Computed values

With r2SCAN+rVV10//rev-vdW-DF2, we obtain for Ru(CF3C(O)CC(CF3)O)* → Ru* + CF3C(O)CC(CF3)O* on Ru(0001) (remark: the same calculation in rev-vdW-DF2 missed its lab check; the saddle has no imaginary mode on a rigid slab) a barrier height from the adsorbed reactant to the transition state of 0.69 eV.
With rev-vdW-DF2, we obtain for CH3NH* → CH3* + NH* on Mo(110) (remark: this method missed its lab check) a barrier height from the adsorbed reactant to the transition state of 1.23 eV.